Calculated properties

## α-cristobalite SiO$_{2}$(101) surface with a single-silanol density of 4.9 nm⁻², reaction Zn-O-H* + Hf(NMe2)4 → Zn-O-Hf(NMe2)3* + HNMe2 (next cycle's ligand exchange; following O-H* + ZnMe2 → O-ZnMe* + CH4 and then O-ZnMe* + H2O → O-Zn(OH)* + CH4; the grafted Zn is bonded to one O and one OH of the surface), 1.63 nm² cell
r2SCAN+rVV10 results
remark: this method missed its lab check on barriers; a barrierless path may exist; a lower path may exist
activation energy with respect to the adsorbed reactant: 0.46 eV
ΔE‡ measured from the infinitely separated reactants: -1.61 eV
backward barrier from the adsorbed products: 1.21 eV
energetic span δE, max(E$_{j}$ − E$_{i}$) with state j after state i, desorption included: 1.31 eV

## anatase-phase TiO$_{2}$ with 1 Ti replaced by Al and 1 O replaced by Cl in a cell of 16 formula units, lowest arrangement found, stress-free, space group P1, the ideal anatase cell's axes a ≤ b, single domain at 0 K and fixed strain
DFT (LDA) results
remark: the same calculation in r2SCAN+rVV10 missed its lab check; the cell is polar, so this may be a frozen ferroelectric's response
lowest principal value of the static dielectric constant κ: 25.3
intermediate principal static relative permittivity: 44.5
largest principal static dielectric constant: 73.5